| crystal | space group | case | functional | remark | result |
|---|---|---|---|---|---|
| Ni2Cu2Ca3As4 | P-3m1 | substitutional La on the Ca site (next to 6 As and 6 Cu), substitution level 1/9 | HSE12s | - | DOS within ~0.4 eV of E_F 0.278 states/eV per atom |
| Al5Nb3 | P4/mmm | - | MS-PBEl | - | DOS within ~0.4 eV of E_F 0.428 states/eV per atom |
| PtCaP(11-20) surface | P6_3/mmc | 4.0 Å thick film | r²SCAN+SOC | - | DOS within ~0.2 eV of E_F 0.696 states/eV per atom |
| AlZr2C(11-20) surface | R-3m | 8.2 Å thick film | DFT-PBEsol | - | calculated band-gap energy 0.00 eV |
| TiNb3Co8Al4 | Pm-3m | - | AM05 | - | DOS within ~0.4 eV of E_F 0.665 states/eV per atom; spin polarisation of the electronic states near the Fermi level 16.09 %; maximum local spin moment 0.843 Bohr magnetons |
| SnW2Ta | Ama2 | - | DFT-r2SCAN | - | formation energy per atom 0.16 eV/atom |
| VTa2O6 | P-31m | neutral O vacancy, supercell of 27 atoms | r²SCAN+rVV10 | - | total spin moment per cell 9 Bohr magnetons; maximum local spin moment 2.620 Bohr magnetons |
| AlZnCuPd | - | (110) slab, t ≈ 11 Å, outermost Al atoms replaced with Ga | DFT-r2SCAN | doubtful | DOS within ~0.2 eV of E_F 0.294 states/eV per atom |